crystal	symmetry	system	theory	remark	result	measured
Al₃GaBAs₅	R3m	biaxially strained by +1.5% in the (0001) plane, cell otherwise fixed	hybrid DFT (HSE06)	-	mean distance to the nearest neighbour 2.362 Å; shortest distance from As to its first shell of neighbours 2.078 Å; longest distance from As to its first shell of neighbours 2.481 Å	-
MgCd5Te6	C222	+3% shear strain between [010] and [001]	DFT (PBEsol)	without LO-TO splitting	highest zone-center phonon 248 cm⁻¹	-
Ga2SbTeSe3	Cm	-	DFT (PBEsol)	-	volume 26.0 Å³ per atom	-
Ga₂InAg	Pmm2	-	WC	doubtful	density of states within about 0.2 eV of the Fermi level 0.430 states/eV per atom; mean Fermi velocity 8.893 10⁵ m/s	-
Al₁₀MoNb	P312	-	PET-OMat-S (machine-learned potential)	without LO-TO splitting	highest zone-center phonon 373 cm⁻¹	-
Ti₂SnO	Cmmm	-	DFT (LDA)	-	volume 14.9 Å³ per atom	-
Zn₃Mg₄O₇	I4/mmm	biaxially strained by -4.5% in the (001) plane, cell otherwise fixed	DFT (PBEsol)	-	energy relative to the unstrained cell 57.93 meV/atom; mean in-plane stress, positive in tension -24.31 GPa	-
CuBC4N4	P-43m	-0.8% biaxial strain in the (001) plane	r²SCAN+D4	-	volume 15.5 Å³ per atom	-
IrCdF₆	R-3	-	DFT (PBEsol)	-	magnetic moment 0.12 μB per atom	-
Pd₄HfLu₃	Cm	+1.6% axial strain in the [001] direction	DFT (r2SCAN)	-	volume 20.2 Å³ per atom	-
Al₂Ga₂In₃As₇	I-4m2	-	TPSS	-	calculated smallest direct gap 0.456 eV	-
ordered CdS₀.₂Se₀.₄Te₀.₄	R3m	-	HSE12s	-	density of states within about 0.2 eV of the Fermi level 0.115 states/eV per atom	-
VMoSi	P4/nmm	-	DFT (r2SCAN)	-	density 7.025 g/cm³; mean distance to the nearest neighbour 2.500 Å; lattice constant a 3.475 Å; lattice constant c 6.851 Å; mean distance from the Mo site to its 5 nearest neighbours 2.543 Å	-
Au3Sn	Pmmn	-	DFT (r2SCAN)	without LO-TO splitting	highest zone-center phonon 132 cm⁻¹	-
InGa5Sb6	R3	+2% biaxial strain in the (0001) plane, other dimensions held	rMS-RPBEl	-	energy relative to the unstrained cell 9.172 meV/atom; mean in-plane stress, positive in tension 2.194 GPa	-
tetragonal CdCu₂GeSe₄	-	-3.6% biaxial strain parallel to (001)	GW (G0W0 from r²SCAN)	-	calculated smallest direct gap 0.368 eV	unstrained CdCu2GeSe4 (α, stannite type, I-42m): band gap 1.2 eV
Fe₅W₃	P4/mmm	at 4.5 GPa	DFT (LDA)	-	calculated band gap 0.00 eV	-
Ti₃Si₃Mo₂Ru₄	I4/mmm	-	rVV10	-	density of states within about 0.4 eV of the Fermi level 0.541 states/eV per atom	-
GePTe₃	R-3	+1.5% biaxial strain parallel to (0001)	rVV10	without LO-TO splitting	highest zone-center phonon 265 cm⁻¹	-
TiHf₂Se₃S₃	P1	at 3 GPa	r²SCAN+D3(BJ)	-	lattice constant a 6.185 Å; lattice constant b 6.193 Å; lattice constant c 6.748 Å; density 6.418 g/cm³; mean distance to the nearest neighbour 2.490 Å; shortest distance from Se to its first shell of neighbours 2.551 Å	-
AlCu₂Pt	P2/m	-	DFT (r2SCAN)	-	lattice constant a 4.355 Å; lattice constant b 2.785 Å; lattice constant c 4.541 Å; density 11.02 g/cm³; mean distance to the nearest neighbour 2.585 Å; β of the conventional cell 107.2 °	-
Hf3MoRu2	P4/mmm	-	DFT (PBEsol)	doubtful	density of states within about 0.2 eV of the Fermi level 0.642 states/eV per atom	-
InSeS₂	P1	-	optB86b-vdW	-	calculated band gap 0.64 eV	-
MoOBr₂I₂	C2/m	+1.5% biaxial strain parallel to (001)	PBEsol+DMFT	-	largest lasting moment of a d shell in the paramagnet 0.156 μB; largest instantaneous moment of a d shell 1.726 μB; mass enhancement of the quasiparticles 1.089	-